Simulation summary

compound; space group; system; method; result
Na3Ag3As2; No. 166; -; HSE; "density 4.741 g/cm³; mean nearest-neighbour distance 2.776 Å; lattice parameter a 5.684 Å; unit-cell parameter c 20.37 Å; ⟨dNN⟩ (As site, 3-fold coordination) 2.556 Å"
Co5Al4Ge; No. 123; magnetic moments reversed on every other (110) plane; GGA-PBEsol; "density 6.958 g/cm³; mean nearest-neighbour distance 2.436 Å"
RuNi7Ge4; P-3m1; -; r²SCAN; "density 9.424 g/cm³; mean nearest-neighbour distance 2.377 Å; lattice parameter a 3.988 Å; unit-cell parameter c 10.27 Å; ⟨dNN⟩ (Ru site, 14-fold coordination) 2.671 Å"
C6H14As4O4Te2; No. 2; -; r2SCAN+D3(BJ); "density 2.638 g/cm³; mean nearest-neighbour distance 1.405 Å; lattice parameter a 5.972 Å; cell parameter along the b axis 7.812 Å; unit-cell parameter c 10.45 Å; ⟨dNN⟩ (As site, 2-fold coordination) 1.516 Å"
Ir5Pd; Cmmm; -; r²SCAN; "density 20.53 g/cm³; mean nearest-neighbour distance 2.687 Å; lattice parameter a 3.855 Å; cell parameter along the b axis 11.62 Å; unit-cell parameter c 3.854 Å; ⟨dNN⟩ (Pd site, 12-fold coordination) 2.748 Å"
Ba3SrFe2O6; No. 5; -; r²SCAN; "density 5.916 g/cm³; mean nearest-neighbour distance 2.172 Å; lattice parameter a 5.539 Å; cell parameter along the b axis 12.96 Å; unit-cell parameter c 5.535 Å; angle β between the conventional lattice vectors a and c 92.42 °"
In4Sn4SbP3; No. 215; -; r²SCAN; "density 5.589 g/cm³; mean nearest-neighbour distance 2.978 Å; lattice parameter a 6.989 Å; ⟨dNN⟩ (P site, 4-fold coordination) 2.979 Å"
AgCr4MnSe8; No. 216; -0.8% equibiaxial strain in (001); GGA-PBEsol; "density 5.794 g/cm³; mean nearest-neighbour distance 2.463 Å; shortest Ag–neighbor distance in the first coordination shell 2.509 Å; longest Ag bond length in the first coordination shell 2.509 Å; strain perpendicular to the (001) plane 1.035 %"